compound	theory	remark	reaction energy for separately adsorbed reactants and products [eV]
the reaction CCCHCHC(C)CC* → CHCHCC* + CCCC* on Ru(10-15)	rev-vdW-DF2	not checked against measurements	0.18
reaction Mo(CH2CHCH2)Cp(CO)* → Mo(CH2CHCH2)(Cp)* + CO* on Mo(111)	RPBE//rev-vdW-DF2	this method puts whole depositions too far uphill	-0.44